Crystal & Symmetry & Theory & Electron effective mass [mₑ] \\
\hline
Sr2BiNbO6 & I4/m & DFT (PBEsol) & 0.57 \\
BaSnHfZrO6 & Fmm2 & DFT (PBEsol) & 0.79 \\